DFT results

## Ruddlesden–Popper Sr2FeO3F, +1% (001) biaxial strain, out-of-plane dimension fixed
r2SCAN results
remark: doubtful
near-Fermi-level density of states (DOS, window half-width ≈ 0.4 eV): 0.107 states/eV per atom
near-EF spin polarization: -40.76 %

## KYAu10 in P6/mmm
PBE results
near-Fermi-level density of states (DOS, window half-width ≈ 0.4 eV): 0.388 states/eV per atom